First-principles data

elimination of CO2 from F2(HO)Si-OCOF by MP2 (PySCF) => Ea 0.756 eV, energy change of the reaction -1.147 eV
elimination of CO from H2(H3C)Si-OCF by OrbMol (a learned potential, on PBE0 structures) => Ea 0.612 eV, energy change of the reaction -2.195 eV
elimination of CO from H3Si-OCF by CCSD(T) at the basis limit => Ea 0.519 eV, energy change of the reaction -2.396 eV
elimination of CF2 from (H3C)3Si-CF3 by ωB97M-V (PySCF, def2-TZVPD) => Ea 1.636 eV, energy change of the reaction 0.766 eV